CaFeO6Te in P312, no. 149 by r2SCAN+U (remark: Force constants that were fitted to randomly displaced supercells do give a clearly imaginary mode, which these waves may have missed; without LO-TO splitting) -> highest optical phonon frequency at Γ 722 cm^-1
FeIn2O4 in I41/amd, no. 141 by r2SCAN+U (remark: without LO-TO splitting) -> highest optical phonon frequency at Γ 596 cm^-1
Zr3Si in P42/n by DFT (r2SCAN) (remark: without LO-TO splitting) -> highest optical phonon frequency at Γ 337 cm^-1
AlO6PtTa in P42nm, no. 102 by DFT (r2SCAN) (remark: without LO-TO splitting) -> highest optical phonon frequency at Γ 839 cm^-1
alpha-BaF6Zr by DFT (r2SCAN) (remark: without LO-TO splitting) -> highest optical phonon frequency at Γ 567 cm^-1
Ca2O8Pd3 in R-3m, no. 166 by DFT (r2SCAN) (remark: without LO-TO splitting) -> highest optical phonon frequency at Γ 615 cm^-1
Ag3C6CdN6Rb in P312, no. 149 by DFT (r2SCAN) (remark: without LO-TO splitting) -> highest optical phonon frequency at Γ 2225 cm^-1
Ba(O2)5 in P4/mcc by r2SCAN+rVV10 (remark: has imaginary modes; without LO-TO splitting) -> highest optical phonon frequency at Γ 1574 cm^-1
ScInCrF6 in C2 by r2SCAN+U (remark: without LO-TO splitting) -> highest optical phonon frequency at Γ 495 cm^-1
AlGaSTe in P3m1, no. 156 by r2SCAN+rVV10 (remark: without LO-TO splitting) -> highest optical phonon frequency at Γ 403 cm^-1
F4InZn in P1, no. 1 by DFT (r2SCAN) (remark: without LO-TO splitting) -> highest optical phonon frequency at Γ 501 cm^-1
PdSeS in P212121 by r2SCAN+rVV10 (remark: without LO-TO splitting) -> highest optical phonon frequency at Γ 382 cm^-1
W2MoTe2Se4 in P3m1 by r2SCAN+rVV10 (remark: has imaginary modes; without LO-TO splitting) -> highest optical phonon frequency at Γ 347 cm^-1
B6BrCs3H12Se4 in P63mc, no. 186 by DFT (r2SCAN) (remark: without LO-TO splitting) -> highest optical phonon frequency at Γ 2547 cm^-1
Br6CaRbSc in P-31c, no. 163 by r2SCAN+rVV10 (remark: has imaginary modes; without LO-TO splitting) -> highest optical phonon frequency at Γ 293 cm^-1
Bi2Hg in P-3m1, no. 164 by r2SCAN+rVV10 (remark: without LO-TO splitting) -> highest optical phonon frequency at Γ 100 cm^-1